Calculated properties

Within r2SCAN, an O atom (bonded to 2 Ga and 2 Zn; 3.63 Å from the defect) at an O vacancy (charge 0; the missing O was bonded to 1 In and 2 Zn; nearest metals Zn at 1.7 Å, Zn at 1.7 Å, In at 2.5 Å, Ga at 3.6 Å and Zn at 3.6 Å) in melt-quenched amorphous InGaZnO4 (quench rate 270 K/ps) (remark: not checked against measurements; a learned potential made the glass; with the core hole its sign may differ) is found to have an O 1s binding energy shift without final-state effects, relative to the O average in the defect-free film of 0.86 eV and an initial-state O 1s core-level binding energy shift relative to the same atom in the defect-free structure of -0.09 eV.